{"formula": "Pt2AuAg", "sg": "P2/m, #10", "case": "shear strain of +3.6% between the [010] and [001] directions", "xc": "PBEsol", "remark": "doubtful", "mean Fermi velocity [10⁵ m/s]": 6.232}
{"formula": "MnAu", "sg": "R-3m", "xc": "PBE", "remark": "not the ground state", "mean Fermi velocity [10⁵ m/s]": 7.068, "largest spin moment on one atom [μB]": 4.178, "observed": "MnAu (distorted CsCl type, P4/mmm): ordered moment 3.5 μB (for Mn)"}